Q: What does r2SCAN meta-GGA give for N substituting for O in Rb3WO3F3 [R3] (1 in 9) (remark: doubtful: differences from other cells or methods may come from unequal k-meshes, smearings or other settings)?
A: The largest atomic spin magnetic moment is 0.611 μ_B.

Q: What does GGA-PBEsol give for the (11-20) face of BaScIrO₆ [P312] (10.6 Å thick)?
A: The largest atomic spin magnetic moment is 0.851 μ_B.

Task: estimate the HISS result for CaCo₄As₂ [P4₂/mnm] (remark: doubtful: the cells may be in different spin or electronic states, so their differences needn't come from the stated change).
Answer: largest atomic spin magnetic moment 1.893 μ_B

Task: estimate the PBEsol+SOC result for the (110) face of Mn₂As₂O₇ [C2/m] (15.7 Å thick) (remark: not the ground state).
Answer: largest atomic spin magnetic moment 4.507 μ_B and max. abs. orbital moment on a single atom 0.001 μ_B